PBEsol run on ordered Sc0.25In0.75N (Cm, No. 8) finished: shortest center-to-vertex distance in the Sc coordination polyhedron = 2.097 angstrom, longest Sc bond length in the first coordination shell = 2.103 angstrom
LDA run on LaYSc2O6 (Cm, No. 8) finished: shortest center-to-vertex distance in the Sc coordination polyhedron = 1.977 angstrom, longest Sc bond length in the first coordination shell = 2.237 angstrom